DFT results

At the RPBE//rev-vdW-DF2 level, atomic H adsorbed on Si-terminated NbSi2(10-12) precovered with 5.9 N per nm² (1.53 nm² cell) (remark: the same calculation in rev-vdW-DF2 missed its lab check on clean surfaces; the surface itself rearranges; the layer has a lower arrangement that the search missed) shows a ΔE_form, H2(g) reference of -0.32 eV and a ΔΔE_ads vs. clean surface (positive = weaker binding) of 0.00 eV.
According to TASK on r2SCAN geometries, InGaZnO4 (R3m) with Mn on 11.1% of the Zn sites (1.4×10²¹ cm⁻³) (crystal with Ga and Zn in separate layers, periodic array of neutral dopants, at the undoped r2SCAN lattice, no spin-orbit coupling) (remark: not checked against measurements) has a theoretical forbidden energy gap of the dopant-free host of 2.671 eV and an energy separation of filled and empty bands in the doped crystal at the calculated k-points of 1.124 eV.
At the rev-vdW-DF2 level, the reaction Ru(hfac)2(CO)2* + H* → Ru(hfac)(CO)2* + Hhfac* on Ru(0001) precovered with 5.0 H per nm² (1.59 nm² cell, Hhfac: hexafluoroacetylacetone (enol), hfac: hexafluoroacetylacetonate) (remark: the layer rearranges into a higher form than its reference, and a lower one may exist; the search may have missed a lower arrangement of the layer; DFT didn't follow the whole path) shows a stretched Ru-O bond length in the TS geometry (bond breaking) of 2.24 Å, a dTS(O-H), forming bond of 3.19 Å, a magnitude of the TS imaginary frequency with the slab atoms held fixed of 84 cm^-1, a net QTAIM charge on the adsorbate in the transition state of -1.96 e and a ZPE difference between transition state and initial state of -0.03 eV.
At the r2SCAN ΔSCF level, an O atom (bonded to 2 Si at 1.62 Å and 1 La at 2.91 Å; bonded to the added La; 3.8 Å into the amorphous SiO2 from the electrode's outer plane) at La on Mo's site (1.6 Å into the amorphous SiO2 from the electrode's outer plane) in a stack of a-SiO2 between two Mo(110) contacts (1.8 extra O/nm²) (remark: atoms' shifts narrowly missed their lab check; one small model of the interface; the stack has a lower, rebuilt form; includes a wider rearrangement of the stack; atoms move off their sites) shows an O 1s BE shift vs. the same atom without the defect of 0.66 eV.
At the PBEsol ΔSCF on r2SCAN+rVV10 geometries level, a C atom (in C10H26MoN3O; bonded to 3 H and C; one of 6 alike) of the adsorbed product of the step O-Mo(NtBu)2(NMe2)* + H2O → O-Mo(NtBu)(NHtBu)(NMe2)(OH)* (earlier: Mo(NtBu)2(NMe2)2 binds at O-H and loses NMe2 as HNMe2) on OH-terminated α-cristobalite SiO2(101) bearing 4.9 single Si–OH groups per square nanometer (coverage 0.61 × 10¹⁴ cm⁻²) (remark: not checked against measurements; the product may have lower forms) shows a core-level C 1s binding-energy shift (relative to C bonded to 3 H and C in gaseous Mo(NtBu)2(NMe2)2) of 0.55 eV.
According to r2SCAN+rVV10, the band of the bend of IrH bonded to 9 Ir and Si (one mode per cell) at the reacting site after the step SiH2Cl* → SiH2* + Cl* (earlier: SiH2Cl2 dissociates at its bond to Cl) on Ir(111) (clean) (slab model with a cell area of 1.0 nm²) (remark: not checked against measurements; one H had left the Si atom beforehand, which the equation doesn't show; the product may have lower forms) has an IR intensity per cell with the field normal to the surface of 0.0 km/mol.
At the RPBE//rev-vdW-DF2 level, the conversion of surface-bound CH3OH to surface-bound CH3O and one H adatom on Mo(321) with acac preadsorbed at an areal density of 1.8 nm⁻² (1.67 nm² cell, acac: acetylacetonate) (remark: the layer has a lower arrangement that the search missed) shows a barrier height from the adsorbed reactant to the transition state of 1.03 eV and a reverse activation barrier from the separately adsorbed products of 2.35 eV.
According to DFT-HSE06, C on Si's site next to interstitial Na in diamond cubic Si [Fd-3m] (net spin 1 μB at charge 0 and 0 μB at charge -1) (remark: one charge is never the lowest (negative U); the pair isn't bound at some charges) has a trap level Et − Ev (0/−1) of 0.72 eV and a trap depth Ec − Et (0/−1) of 0.42 eV.
At the r2SCAN+rVV10//rev-vdW-DF2 level, C2H6_ads → C2H5_ads + H_ads on aluminum-terminated NiAl(100) (remark: not checked against measurements) shows a reaction energy with each species adsorbed separately of -0.70 eV.
At the HSE06-D3(BJ)//r2SCAN+rVV10 level, the etch step *SbH + HBr(g) → Br (on 1 Ga) + *SbH-H (HBr splitting its H-Br bond; once the site has reacted with 1 HBr) on bare (110) surface of GaSb (lateral cell size: 1.58 nm²) (remark: its k-points omit Γ, so the gap may be too wide) shows a theoretical electronic gap of the starting thin slab model, counting surface states of 1.66 eV, an E_HOMO − E_vac of the slab before reaction of -5.46 eV, a lowest unoccupied orbital energy of the initial slab on the absolute vacuum scale of -3.80 eV, a theoretical transition-state bandgap of the thin slab with surface states of 1.65 eV and a theoretical band gap of the thin slab with adsorbed products, including surface states of 1.64 eV.
According to HSE06 on r2SCAN geometries, an O atom (bonded to 1 Ga and 3 Zn; to 1 Ga and 2 Zn without the defect; 3.78 Å from the defect) at an O vacancy (charge 0; the missing O was bonded to 4 Zn; nearest metals Zn at 1.7 Å, Zn at 1.8 Å, Zn at 2.0 Å, Zn at 3.1 Å and Zn at 3.3 Å) in gallium zinc oxide (amorphous, 1 Ga per 2 Zn) (remark: such values missed their lab check; a learned potential made the glass) has a ¹⁷O NMR quadrupolar coupling parameter C_Q of 3.52 MHz.
At the r2SCAN+rVV10 level, an isolated TiO2(001) slab of 6 cation planes built from the α-PbO2-like Pbcn phase (indices based on a 4.5 × 5.5 × 4.9 Å unit cell, 2×1 supercell, coverage of 5 H2O per 50 Å² on each side) (remark: not checked against measurements) shows an average M–OH bond length for surface OH coordinated to 2 cations of 2.03 Å, a mean Bader charge qB of surface OH species shared by 2 metal centres of -0.63 e, a mean Bader charge of surface H2O species with no bonded cation neighbors of 0.01 e, an average M–H2O bond length for surface H2O coordinated to 1 cation of 2.11 Å and an average Bader charge per surface H2O with 1 cation neighbor of 0.02 e.